DFT results

tetragonal spinel zinc germanate by r2SCAN+rVV10 => calculated minimum vertical gap between the valence and conduction bands 2.44 eV; vs measured: Zn2GeO4 (R-3): band gap = 4.68 eV
hexagonal SiC (silicon carbide) in P-6m2 by HSE06 => ΔE<sub>f</sub> -0.1 eV per atom; vs measured: SiC (cubic, beta, F-43m): formation enthalpy = -65.3 kJ/mol (298.15 K)
monoclinic SrBi<sub>4</sub>S<sub>7</sub> in Cm by r2SCAN+rVV10 => ΔE<sub>f</sub> -0.8 eV per atom
orthorhombic SrCa<sub>2</sub>N<sub>2</sub> in Ibca, ion: Ca, by: vacancy, directions: 1 by r2SCAN+U (on a learned potential's structures, which DFT didn't relax again where its forces were small, with any size correction from that potential's own relaxations) => Ca vacancy migration barrier along the lowest-energy path 0.90 eV
Fe3Al8 in C2/c by r2SCAN => maximum local moment m<sub>max</sub> 1.18 μ_B, μ_0M_s 0.00 T, Fermi-level spin polarization magnitude 0.00 %, min(E<sub>non</sub>-FM) − E<sub>FM</sub> -53 meV per magnetic atom
tetragonal GaTiO<sub>3</sub>F in P4/m by r2SCAN => ΔE<sub>f</sub> -2.8 eV per atom
orthorhombic SrSiO<sub>3</sub> (strontium metasilicate) in P2<sub>1</sub>2<sub>1</sub>2<sub>1</sub> by r2SCAN+rVV10 => shear modulus 39 GPa, Young modulus 98 GPa
rhombohedral Sr<sub>3</sub>Ag<sub>2</sub>S<sub>4</sub> in R-3m by r2SCAN+rVV10 => total magnetic moment per atom 0.0 μB per atom
zinc-blende SnGe by r2SCAN (remark: with spin-orbit coupling) => ΔE vs. competing phases 31 meV/atom
monoclinic FeSbSe in P2<sub>1</sub>/c by optB88-vdW => ΔE<sub>f</sub> -0.3 eV per atom
orthorhombic CaPd<sub>9</sub>Hg<sub>2</sub> in Fmmm, (011)-oriented surface by r2SCAN => work function 4.5 eV
tetragonal LiAlC in P4<sub>2</sub>/mmc, NSP calculation by r2SCAN => average volume per atom 10 Å^3/atom
orthorhombic Y<sub>3</sub>Pd<sub>3</sub>Ga<sub>8</sub> in Immm by r2SCAN => bulk modulus 102 GPa
orthorhombic ReMnB<sub>4</sub> in Pmma, (111)-oriented surface by r2SCAN => surface formation energy 3.2 J/m^2
tetragonal KZrBi in I4/mmm by r2SCAN+rVV10 => ΔE<sub>f</sub> -0.4 eV per atom
triclinic Zr<sub>24</sub>IrO<sub>47</sub> in P1 by r2SCAN => calculated band gap 1.1 eV
ZrFeSn in F-43m by r2SCAN => maximum local moment m<sub>max</sub> 2.23 μ_B, μ_0M_s 0.35 T, Fermi-level spin polarization magnitude 8 %, min(E<sub>non</sub>-FM) − E<sub>FM</sub> 18 meV per magnetic atom
RuTeSe in P213 by an optimally tuned hybrid (PBE-based) => optimally tuned short-range exact-exchange fraction 4.7 %, mean-square spread of the Wannier orbital chosen for optimal tuning 2.17 Å²
orthorhombic K<sub>7</sub>Cu<sub>5</sub>Au<sub>24</sub> in Immm by r2SCAN => total magnetic moment per atom 0.0 μB per atom
orthorhombic RbTaN<sub>2</sub> in Pna2<sub>1</sub>, interstitial He atom by r2SCAN => binding energy E<sub>b</sub> of one inserted He atom -0.63 eV, excess volume of the cell with one added He atom over the pristine cell 6.4 Å3, difference in total cell magnetic moment (with minus without one interstitial He atom) 0.00 μ_B
tetragonal Hf<sub>3</sub>Os<sub>4</sub>Ga<sub>2</sub> in I4/mmm by r2SCAN => total magnetic moment per atom 0.0 μB per atom
hexagonal Al<sub>4</sub>Sb<sub>3</sub>As in P6<sub>3</sub>mc by HSE06 => calculated minimum vertical gap between the valence and conduction bands 1.65 eV
orthorhombic Ba<sub>3</sub>Sr<sub>2</sub>Sn<sub>4</sub>O<sub>13</sub> in Cmcm by HSE06 => calculated band gap 3.0 eV
tetragonal Na<sub>4</sub>Cu<sub>6</sub>Cd<sub>2</sub>As<sub>4</sub>S<sub>13</sub> in I-42m, (110)-oriented surface by r2SCAN => surface formation energy 0.3 J/m^2
trigonal Cs<sub>5</sub>LiY<sub>6</sub>Se<sub>12</sub> in P321 by r2SCAN+rVV10 => total magnetic moment per atom 0.0 μB per atom
monoclinic TbLu<sub>3</sub>Fe<sub>4</sub>Si<sub>8</sub> in Pm by r2SCAN => ΔE<sub>f</sub> -0.6 eV per atom
orthorhombic Ba<sub>2</sub>FeS<sub>4</sub> in Pnma by HSE06+D3 => average volume per atom 25 Å^3/atom
LiTbP4O12 in C2/c by r2SCAN => bulk modulus 61 GPa
rhombohedral FeAlO<sub>3</sub> in R-3 by HSE06 => ΔE<sub>f</sub> -2.4 eV per atom
monoclinic LiFeAs<sub>2</sub>O<sub>7</sub> in C2, neutral vacancy on the O sublattice, oxygen chemical potential at its upper limit by r2SCAN+U => formation energy E<sub>f</sub> 2.4 eV
cubic Ba3AgN in No. 221 by PBEsol => average volume per atom 33 Å^3/atom
orthorhombic Zr<sub>3</sub>AlGe<sub>2</sub>Si<sub>3</sub> in Cmcm by r2SCAN => ΔE<sub>f</sub> -0.7 eV per atom